Simulation summary

Crystal & System & Functional & Remark & Transition-state energy (relative to the separated reactants) [eV] & Activation barrier (from the adsorbed state) [eV] \\
\hline
OH-terminated amorphous HfO₂ (6.7 OH nm⁻²) & reaction O-[C2H6ClSi]* + Hf(NMe2)4 → O-Hf(NMe2)3* + [C2H6ClSi]NMe2 (Hf(NMe2)4 = tetrakis(dimethylamido)hafnium) at a full inhibitor layer of dichlorodimethylsilane (bound by SiMe2Cl2 + H* → SiC2H6Cl* + HCl; 3.3 per nm²), in-plane cell area 1.19 nm² & r2SCAN+rVV10 & not checked against measurements; a higher saddle may lie on the way; an unconfirmed saddle; one patch of a glass that a learned potential made & 0.83 & 1.57 \\